First-principles data

Compound & Space group & Method & Remark & Bulk over shear modulus & Longitudinal sound speed [km/s] & Transverse sound speed [km/s] & Mean sound speed [km/s] & Debye temperature [K] & Minimum lattice thermal conductivity [W/(m K)] \\
\hline
orthorhombic Ti-In-Ga compound Ti$_{3}$In$_{2}$Ga & Cmmm & DFT-r2SCAN & metallic, and in good metals electrons carry most of the heat & 1.59 & 5.19 & 3.04 & 3.37 & 383 & 0.92 \\
rhombohedral lead zinc fluoride PbZnF$_{6}$ & R$\bar{3}$ & DFT-r2SCAN & - & 1.11 & 3.13 & 2.00 & 2.20 & 273 & 0.69 \\
rhombohedral Ta-Mn-Ir compound Ta$_{2}$Mn$_{3}$Ir & R$\bar{3}$m & DFT-r2SCAN & metallic, and in good metals electrons carry most of the heat & 1.51 & 4.98 & 2.95 & 3.27 & 397 & 1.0 \\
monoclinic strontium calcium copper oxide Sr$_{3}$CaCu$_{2}$O$_{6}$ & Cm & DFT-r2SCAN & - & 1.79 & 6.11 & 3.46 & 3.85 & 475 & 1.2 \\
tetragonal Mg-Au compound MgAu$_{4}$ & I4/m & DFT-r2SCAN & metallic, and in good metals electrons carry most of the heat & 4.20 & 3.35 & 1.42 & 1.61 & 185 & 0.51 \\
cubic Sc$_{4}$P$_{3}$S & Pm$\bar{3}$m & DFT-r2SCAN & metallic, and in good metals electrons carry most of the heat & 1.40 & 7.74 & 4.68 & 5.18 & 583 & 1.4 \\
monoclinic Al$_{8}$O$_{5}$(BO$_{4}$)(BO$_{3}$)$_{3}$ & C2/m & DFT-r2SCAN & - & 1.68 & 9.80 & 5.65 & 6.27 & 860 & 2.5 \\
monoclinic tantalum telluride Ta$_{2}$Te & C2/m & DFT-r2SCAN & metallic, and in good metals electrons carry most of the heat & 2.00 & 3.78 & 2.07 & 2.31 & 251 & 0.59 \\